Calculated properties

| formula | space group | system | method | remark | result |
|---|---|---|---|---|---|
| Pt₂AgAu₅ | No. 139 | -3% strain applied along the [110] axis | EAM (force field) | without LO-TO splitting | highest phonon wavenumber at q = 0 (without LO–TO splitting) 168 cm^-1 |
| ZrRhPdAg | No. 47 | - | r2SCAN | - | a-axis lattice constant 3.725 Å; unit-cell parameter b 4.058 Å; cell parameter along the c axis 4.303 Å; density 10.43 g/cm³; mean NN distance 2.754 Å |